Computed values

| crystal | symmetry | system | functional | remark | surface energy [J/m2] |
|---|---|---|---|---|---|
| PtSn4-type IrSn4 | - | (010) slab, 17.2 Å thick film | PET-MAD-S 1.6 (machine-learned potential) | - | 0.7 |
| CuHgIS | Pna21 | (100) slab, 10.6 Å thick film | HSEsol | doubtful: it includes the strain energy of another functional's geometry | 0.2 |
| CaGaPt2Si | P4/nmm | (100) slab, 8.3 Å thick film | HSE | doubtful: it includes the strain energy of another functional's geometry | 1.0 |
| AgCaPdSi2 | I-4m2 | (100) slab, 6.3 Å thick film | r²SCAN | - | 1.2 |
| Al3CuNi | R3m | (11-20) slab, 4.2 Å thick film | HISS | doubtful: it includes the strain energy of another functional's geometry | 1.5 |
| Au6NiPd | I4/mmm | (100) slab, 8.1 Å thick film | HSE | doubtful: it includes the strain energy of another functional's geometry | 1.1 |
| BaO8TiV2 | P-3m1 | (10-10) slab, 14.3 Å thick film | LDA+U | doubtful: it includes the strain energy of another functional's geometry | 1.3 |
| Hg | P63/mmc | (10-10) slab, 11.0 Å thick film | GGA-PBEsol | - | 0.3 |
| FeAs4 | C2/m | (001) surface, 18.6 Å film | GGA-PBEsol | - | 1.3 |
| Ag2Al4Ni | I4mm | (100) slab, 5.7 Å thick film | HSEsol | doubtful: it includes the strain energy of another functional's geometry | 1.1 |
| MgCdZnTe3 | Cm | (010) surface, 6.7 Å film | GGA-PBEsol | - | 0.3 |
| Al5Co2CuRu2 | P4/mmm | (110) slab, 8.4 Å thick film | HISS | doubtful: it includes the strain energy of another functional's geometry | 2.3 |
| ordered Pb2CdS1.5Se1.5 | C2/m | (010) slab, 12.4 Å thick film | GGA-PBEsol | - | 0.4 |
| BiCa | P4/mmm | (110) slab, 7.9 Å thick film | WC | doubtful: it includes the strain energy of another functional's geometry | 0.5 |
| AlCaGaZn2 | I-4m2 | (100) slab, 10.1 Å thick film | HSE | doubtful: it includes the strain energy of another functional's geometry | 1.0 |
| YAgAl4Ge2 | R-3m | (11-20) surface, 8.4 Å film | GGA-PBEsol | - | 1.1 |